At the PBE level, AsPSnZn [No. 25] (-1% [010] uniaxial strain) shows a maximum distance from As to its first-shell neighbors of 2.630 Å and a mean transverse normal strain of 0.243 %.
At the PBEsol level, BiRuO3 [R3c] (+1% biaxial strain in the (0001) plane) shows a computed band-gap energy of 0.00 eV.
At the PBEsol level, beta-trimagnesium diarsenide (+2% (10-10) biaxial strain, out-of-plane dimension fixed) shows a lowest ω_opt(Γ) (< 0 if imaginary) of 103.3 cm⁻¹.
At the rSCAN level, rocksalt germanium(II) sulfide shows an E_form of -0.17 eV/atom. When GeS (orthorhombic, Pnma) is measured, the formation enthalpy is -69 kJ/mol.
According to PBEsol, Be2NiAgAl2 [Pm] (at 12 GPa) has a volume of 11.9 A^3/atom.
At the PBE+U level, Co2O7Si2Tl2 [No. 40] shows a unit-cell parameter a of 14.14 Å, a cell length b of 10.23 Å and a lattice parameter c of 5.332 Å.
According to PET-OMat-S (machine-learned potential), B2 WMo [Pm-3m] (started as CsCl type) has a bulk modulus K of 273 GPa.
According to PBE, CNNbW [No. 156] has a volume of 10.8 A^3/atom.
At the revPBE level, rock-salt NbC [Fm-3m] (on the lattice of NbN) shows a density of states N(E) averaged over approximately E_F ± 0.2 eV of 0.355 states/eV per atom and a mean Fermi speed of 8.277 10⁵ m/s.
According to rev-vdW-DF2, SnZnS2 [R3m] has a CBM effective mass of 0.44 mₑ.
At the AM05 level, CuPt3 [No. 47] shows a volume of 14.2 A^3/atom.
According to PBEsol, Nb7V [No. 10] (+2.4% [010] uniaxial strain) has a volume of 17.0 A^3/atom.